Computed values

formula, symmetry, system, theory, remark, result
wurtzite aluminum nitride, "P6₃mc, hexagonal", "C–Zr defect pair (C(N)–Zr(Al)), charge -1, spin 1/2, about Cs symmetry, nucleus: Al with 4 N at 1.86 to 1.91 Å, 3.01 Å from the atom with the most spin", hybrid DFT (HSE06), the isotropic part lacks core polarization, principal ²⁷Al hyperfine value (smallest in size) 27.1 MHz; principal ²⁷Al hyperfine value (middle in size) 28.0 MHz; principal ²⁷Al hyperfine value (largest in size) 28.6 MHz
hydroxylated monoclinic HfO₂ (1̄11) facet with 2.3 terminal OH and 2.3 μ-OH groups per nm², -, "N atom (in C10H24N3W; bonded to C and W) of the adsorbed product of the step O-H* + W(NtBu)2(NMe2)2 → O-W(NtBu)2(NMe2)* + HNMe2, coverage 0.76 per nm²", r²SCAN on r²SCAN+rVV10 geometries, the product may have lower forms, "Bader charge of N (ground state) -1.17 e; Bader charge of N (with the core hole, counting its charge) -1.08 e; adsorbate's gain of Bader electrons with the core hole (which overstates the charge transfer) 0.29"
Ir(111)-(2×2) with 0.25 ML of O in fcc sites, -, "C atom (bonded to 2 H, N and C; C-N 1.47 Å, C-C 1.52 Å) of intact adsorbed SiH3(NEt2), coverage 0.98 per nm²", PBEsol ΔSCF on r²SCAN+rVV10 geometries, "not checked against measurements; at best metastable, as a reacted form is lower", "core-level C 1s binding-energy shift (relative to C bonded to 2 H, N and C in gaseous SiH3(NEt2), after adding the adsorbate-free surface's work function) -0.03 eV"
SiH₃Cl adsorbed on Nb-precovered (16.9 nm⁻²) Si-terminated NbSi₂(101̄2), -, 1.53 nm² cell, r²SCAN+rVV10//rev-vdW-DF2, the same calculation in rev-vdW-DF2 missed its lab check on clean surfaces; an adsorbed state may be short-lived; it may split as it lands; the layer has a lower arrangement that the search missed; the layer is metastable, adsorption energy (negative if bound) -2.76 eV